DFT results

Formula & Space group & Functional & Remark & Result \\
\hline
TlMgCl$_{3}$ & Pnma & r²SCAN+rVV10 & - & hole self-trapping energy 0.72 eV; depth of the self-trapped hole's level 1.84 eV; hole hopping barrier 0.21 eV \\
K$_{2}$BiF$_{5}$ & Cmcm & r2SCAN & - & hole self-trapping energy 1.35 eV; depth of the self-trapped hole's level 3.04 eV \\
cubic K$_{2}$HfCl$_{6}$ & - & r²SCAN+rVV10 & - & hole self-trapping energy 0.96 eV; depth of the self-trapped hole's level 2.83 eV \\
Li$_{2}$CdSiO$_{4}$ & Pmn2$_{1}$ & r2SCAN & - & hole self-trapping energy 0.59 eV; depth of the self-trapped hole's level 2.20 eV \\
nitratine (NaNO$_{3}$) & R$\bar{3}$c & r2SCAN & - & hole self-trapping energy 0.96 eV; depth of the self-trapped hole's level 2.08 eV \\
YAlO$_{3}$ & R$\bar{3}$c & r2SCAN & - & hole self-trapping energy 0.49 eV; depth of the self-trapped hole's level 1.58 eV \\
BeScAlO$_{4}$ & Pnma & r2SCAN & - & hole self-trapping energy 0.63 eV; depth of the self-trapped hole's level 2.27 eV \\
ScOCl & R$\bar{3}$m & r²SCAN+rVV10 & - & hole self-trapping energy 0.28 eV; depth of the self-trapped hole's level 1.31 eV \\
rhombohedral KIO$_{3}$ & - & r2SCAN & - & hole self-trapping energy 0.09 eV; depth of the self-trapped hole's level 0.83 eV \\
CaBiO$_{2}$Cl & Cmcm & r²SCAN+rVV10 & - & hole self-trapping energy 0.35 eV; depth of the self-trapped hole's level 1.14 eV \\
CaAl$_{2}$ThO$_{6}$ & Pmc2$_{1}$ & r2SCAN & - & hole self-trapping energy 0.66 eV; depth of the self-trapped hole's level 1.85 eV \\
Cs$_{2}$CaCl$_{4}$ & I4/mmm & r2SCAN & - & hole self-trapping energy 1.14 eV; depth of the self-trapped hole's level 3.08 eV \\
Na$_{5}$Sc$_{3}$O$_{6}$F$_{2}$ & R$\bar{3}$m & r2SCAN & - & hole self-trapping energy 0.51 eV; depth of the self-trapped hole's level 1.57 eV \\
rocksalt NaCl & - & r2SCAN & - & hole self-trapping energy 0.90 eV; depth of the self-trapped hole's level 2.90 eV \\
Ba$_{4}$Sr$_{15}$O$_{19}$ & P$\bar{1}$ & r2SCAN & - & hole self-trapping energy 0.51 eV; depth of the self-trapped hole's level 1.11 eV \\
RbLaO$_{2}$ & R$\bar{3}$m & r2SCAN & - & hole self-trapping energy 0.48 eV; depth of the self-trapped hole's level 1.81 eV \\
MgSeO$_{3}$ & Pnma & r2SCAN & - & hole self-trapping energy 0.47 eV; depth of the self-trapped hole's level 1.44 eV \\
Li$_{2}$O & Fm$\bar{3}$m & r2SCAN & - & hole self-trapping energy 0.48 eV; depth of the self-trapped hole's level 1.34 eV \\
Na$_{4}$MoO$_{5}$ & P$\bar{1}$ & r2SCAN & - & hole self-trapping energy 1.04 eV; depth of the self-trapped hole's level 2.45 eV \\
SiB$_{2}$O$_{5}$ & C2 & r2SCAN & - & hole self-trapping energy 0.86 eV; depth of the self-trapped hole's level 2.25 eV \\
CsCuO & Cmcm & r²SCAN+rVV10 & no self-trapped carrier was found & hole self-trapping energy 0.00 eV \\
orthorhombic CaZrO$_{3}$ & - & r²SCAN+rVV10 & - & hole self-trapping energy 0.67 eV; depth of the self-trapped hole's level 1.82 eV \\
K$_{2}$TiTeO$_{6}$ & R3 & r2SCAN & - & hole self-trapping energy 1.02 eV; depth of the self-trapped hole's level 2.59 eV \\
α-PbO2-type SnO$_{2}$ & Pbcn & r²SCAN+rVV10 & - & hole self-trapping energy 0.65 eV; depth of the self-trapped hole's level 1.79 eV \\